Na$_2$SrMnV$_2$O$_8$ (P2$_1$/c, #14), Ti interstitial ($\mathrm{Ti_{i}}$) | r²SCAN+U | change in the cell's net magnetic moment due to a single titanium interstitial 2 μB
(001) HfZr$_4$N$_6$ surface (Cmcm, #63) | BEEF-vdW, on RPBE's structures | adsorption energy ΔE$_{ads}$ of CO calculated with the BEEF-vdW functional -0.76 eV